Computed values

rocksalt NZr, uniaxial strain ∥ [001]: +1.5%, transverse dimensions constant
functional: MACE-MPA-0 (machine-learned potential)
strain-induced change in total energy: 3.864 meV per atom
uniaxial normal stress (compression negative): 6.511 GPa

ordered GeS0.5Se0.5, isolated sheet, in the Sn2SSe lattice
functional: PBEsol
ionization potential: 5.27 eV